A B dopant on an Al site in rhombohedral perovskite LaAlO3 was studied in HSE06 (remark: this charge state isn't settled), where its r_min(B–O), charge state q = +4 equals 1.45 angstrom, its displacement of B from the lattice site in charge state +4 equals 0.61 angstrom, its r_min(B–O), charge state q = +2 equals 1.46 angstrom, its displacement of B from the lattice site in charge state +2 equals 0.68 angstrom, its r_min(B–O), charge state q = 0 equals 1.39 angstrom and its displacement of B from the lattice site in charge state 0 equals 0.90 angstrom.

Within DD-RSH-CAM, a B dopant on a La site in hexagonal La2O3 [P-3m1, #164] (remark: this charge state isn't settled) is found to have a r_min(B–O), charge state q = +4 of 1.37 angstrom, a displacement of B from the lattice site in charge state +4 of 1.30 angstrom, a r_min(B–O), charge state q = +3 of 1.36 angstrom, a displacement of B from the lattice site in charge state +3 of 1.27 angstrom, a r_min(B–O), charge state q = +2 of 1.37 angstrom and a displacement of B from the lattice site in charge state +2 of 1.28 angstrom.